r2SCAN on r2SCAN+rVV10 geometries run on α-cristobalite SiO2(101) with 4.9 Q³ silanols/nm², C atom (in C16H36MgN4; bonded to H, N and 2 C; one of 4 alike) of reacted bis(N,N'-diisopropylacetamidinato)magnesium (turned into C16H36MgN4 (with H2 from the slab, on O)), surface concentration Γ = 0.61 nm⁻² (remark: other products may be lower) finished: Q_Bader of C (ground state) = 0.40 e, net Bader charge of the core-ionized carbon atom, core-hole charge included = -0.74 e, Bader electrons gained by the adsorbate upon core-hole creation (overestimates the charge transfer) = 0.07, range of initial-state C 1s core-level shifts among like atoms (max − min) = 0.44 eV